Computed values

PBE0 run on CsClF2 in No. 12, neutral V_Cl, cell size N_atoms = 32 finished: computed widest gap in the density of states around EF = 5.509 eV, computed electronic gap between occupied and empty levels = 0.706 eV, net spin magnetization integrated over the cell = 1 μB, largest atomic spin magnetic moment = 0.464 μB
r2SCAN run on Ti4Hf3C2N5 in No. 160 finished: ΔEf = -1.7 eV/atom
HISS run on Zn2InMg in P-1 finished: density of states within about 0.4 eV of the Fermi energy = 0.273 states/eV per atom
r2SCAN run on FeP4, (110)-oriented slab, ~9 Å thick, outermost P replaced by As finished: computed minimum direct band gap = 0.927 eV
HSE06 run on NiCu2Zn3 in P-3m1, (10-10) surface, 3.5 Å film (remark: doubtful) finished: density of states within about 0.2 eV of the Fermi energy = 0.278 states/eV per atom
EAM (force field) run on WCo2Pt in I-4m2 finished: elastic tensor component C11 = 178.2 GPa, elastic tensor component C12 = 247.0 GPa, elastic tensor component C13 = 212.2 GPa, elastic tensor component C33 = 318.0 GPa, elastic tensor component C44 = 94.78 GPa
rev-vdW-DF2 run on CrCu2Se4 in No. 111, free-standing 2D crystal, layer count 1 finished: ΔEf = -0.2 eV/atom
r2SCAN run on CrCo3 in I4/mmm, (100) surface, 3.5 Å film finished: magnetic moment = 2.5 μB per atom
r2SCAN+SOC run on MoTiHfSi6 in No. 3, neutral Mo_Hf, cell size N_atoms = 36 finished: density of states within about 0.4 eV of the Fermi energy = 0.282 states/eV per atom
r2SCAN+D3(BJ) run on RhAg2Cl6 in No. 148, free-standing 2D crystal, layer count 1 finished: nearest-neighbor distance averaged over all atoms = 2.415 Å, z_max − z_min of the atomic positions = 2.724 Å, a-axis lattice constant = 6.496 Å
PBEsol run on NiPdCoFe in No. 99, (110) slab, 7.2 Å thick finished: magnetic moment = 1.5 μB per atom
PBEsol run on Cd4Sn4Se5STe2 in I4mm finished: ΔEf = -0.4 eV/atom
r2SCAN run on GaCu8Ge2 in No. 71 finished: computed electronic band gap = 0.0 eV
r2SCAN+rVV10 run on ordered Zr0.25Ti0.75Sb0.5P0.5 in No. 156 finished: density of states within about 0.4 eV of the Fermi energy = 0.413 states/eV per atom
vdW-DF-cx run on Pt8Ru in No. 139, (110) slab, 5.9 Å thick (remark: doubtful: it includes the strain energy of another functional's geometry) finished: E_surf = 2.4 J m-2
PBEsol run on La5Pd5Zn2 in C2/m, neutral La vacancy (10-fold site), 36-atom cell finished: density of states within about 0.4 eV of the Fermi energy = 0.696 states/eV per atom
PBEsol run on YLa2Sb2 in No. 127 finished: ΔEf = -1.1 eV/atom
r2SCAN+rVV10 run on Ba3Ti2MnO9 in P-3m1, neutral Ba vacancy (site 1 of 2), 45-atom cell (remark: doubtful) finished: net spin magnetization integrated over the cell = 7.009 μB
PBEsol run on BiCoRbCl6 in No. 149, (11-20) slab, 6.7 Å thick (remark: doubtful: the result may have an error that comes from the set-up or the analysis) finished: largest atomic spin magnetic moment = 2.366 μB
SCAN run on CsRbPdH4 in I-4m2 finished: orientationally averaged effective hole mass (harmonic average) = 6.783 m_e
SCAN run on Ga2In3AlTe6 in No. 8 finished: density of states within about 0.4 eV of the Fermi energy = 0.367 states/eV per atom
HSE12s run on TaSe2 in No. 187, Pt_Ta (site 1 of 3), on 1 of 16 sublattice sites (remark: doubtful: the cells may differ in a second way, such as a distortion that only some of them made, so their differences needn't come from the stated change) finished: density of states within about 0.4 eV of the Fermi energy = 0.377 states/eV per atom
r2SCAN run on TiWSi3C5 in No. 156 (remark: doubtful: the cell's symmetry or starting geometry may have kept it from a lower structure) finished: density of states within about 0.4 eV of the Fermi energy = 0.290 states/eV per atom
HSE06 run on Hf3Cu2Al7 in C2/m, Pd substituting for Cu, 1 in 6 finished: density of states within about 0.4 eV of the Fermi energy = 0.266 states/eV per atom
r2SCAN run on CuLaMgP2 in No. 156 finished: average volume per atom = 21 Å³ per atom
PBEsol run on Mg2NiCu in Fm-3m, (110) surface, 8.7 Å film finished: density of states within about 0.2 eV of the Fermi energy = 0.510 states/eV per atom
HSE06 run on AlGa3Ba in No. 107, (100) slab, 11.4 Å thick (remark: doubtful) finished: density of states within about 0.2 eV of the Fermi energy = 0.403 states/eV per atom
SevenNet-0 (machine-learned potential) run on Ni3Pt4CoSi8 in No. 6, Au_Pt (site 1 of 4), on 1 of 8 sublattice sites finished: ΔE_sub = 1.5 eV
WC run on AlZnCa6 in No. 139, (100) slab, 13.2 Å thick finished: computed electronic band gap = 0.0 eV
r2SCAN+rVV10 run on VNiGa in I4mm, (110) surface, 7.5 Å film finished: density of states within about 0.2 eV of the Fermi energy = 0.888 states/eV per atom
HSE06 run on TiCr2MnO8 in Cm finished: orientationally averaged effective hole mass (harmonic average) = 4.194 m_e, largest atomic spin magnetic moment = 2.628 μB, energy relative to the composition-weighted average of Cr3MnO8 and Ti3MnO8 in their Cm forms = -0.444 meV per atom
LDA run on YLuO4, (010)-oriented slab, ≈7-Å-thick layer with the outermost Lu substituted by La, indices in the ordered crystal's lattice basis finished: electron affinity (EA) = 1.4 eV